Simulation summary

Ca₂SnSe₂S in Imm2 | r2SCAN+D3(BJ)-ATM | average electronic part of the relative permittivity 8.930 | zero-frequency electronic refractive index (directional average) 2.988
Y₃CuAl₅ in P6̄2m | GGA-PBEsol | wavenumber of the lowest-lying optical phonon at the Brillouin zone centre (negative if imaginary) 121.5 cm^-1 | phonon-limited basal-plane resistivity at 300 K 35.04 μΩ-cm | c-axis ρe-ph at 300 K 45.99 μΩ-cm | electron-phonon coupling constant λ 0.389 | electron mean free path λ (300 K) 5.821 nm
Y₄Ti₄Pb₃Ge in I4mm | GGA-PBEsol | density of states N(E) averaged over approximately EF ± 0.4 eV 1.080 states/eV per atom | spin polarization near the Fermi level -4.86 % | max. atomic spin moment ms 0.262 μ_B
ScGaZnO₄ in R3m, -0.75% isotropic strain within the (0001) plane | MS-PBEl | strain energy 0.699 meV per atom | half-trace of the in-plane stress tensor (compression negative) -1.911 GPa
CaLaPt₂Zn₂ in P3̄m1 | GGA-PBEsol | V/N 20.7 A^3/atom
LiMg2NTe in P4/mmm | HLE16 | directionally averaged hole effective mass (harmonic mean) 0.524 mₑ
Ba₂ZnTe₂F₂ in P4̄m2, +1.12% [001]/[100] shear strain | HSE06 | calculated electronic band gap 2.40 eV
Mg₂ZnHgS₄ in P4̄2m | PET-OMat-S (machine-learned potential) | C44 29.05 GPa | Poisson's ratio νH in the Hill approximation 0.334 | longitudinal sound velocity vl (polycrystalline) 4.622 km/s | S-wave velocity of the polycrystalline material 2.305 km/s | ΘD (elastic) 269.9 K
YGaAs₂ in P4̄m2 | LDA | V/N 26.8 A^3/atom
YMg₅Pd₃Zn₃ in Imm2 | HSE06 | V/N 17.8 A^3/atom
VNi₂Zn in P4/mmm, fixed VRu₂Zn cell | r²SCAN | density of states N(E) averaged over approximately EF ± 0.2 eV 0.724 states/eV per atom | mean Fermi speed 2.652 10⁵ m/s | spin polarization near the Fermi level 2.62 % | max. atomic spin moment ms 1.450 μ_B | free-carrier plasma energy averaged over all directions 3.587 eV | Drude plasma frequency for light polarized in the basal plane 3.741 eV
HgZnS2 in Pna21, -1% biaxial strain in the (001) plane | optB88-vdW | strain energy 1.526 meV per atom | half-trace of the in-plane stress tensor (compression negative) -1.036 GPa
AuS in C2/m, -1.5% isotropic strain within the (100) plane | rev-vdW-DF2 | strain energy 2.282 meV per atom | half-trace of the in-plane stress tensor (compression negative) -1.104 GPa
TaWSe₃S in Pm, -0.75% isotropic strain within the (001) plane | r2SCAN+D3(BJ) | longest Ta–neighbour distance in the first coordination sphere 2.567 angstrom | lattice strain Δd/d0 of the (001) planes 0.272 %
SrNi2Si in R-3m | PET-OMat-S (machine-learned potential) | V/N 18.5 A^3/atom
CuCN in R3m, on the lattice of AgCN | G0W0+BSE | binding energy Eb of the lowest-energy direct exciton 1.478 eV | lowest dipole-allowed exciton energy 3.501 eV | index of refraction n at a wavelength of 589 nm accounting for electron-hole attraction 1.934 [expt.: unstrained CuCN (orthorhombic, C2221): refractive index = 1.73 (at 589 nm, least principal value)]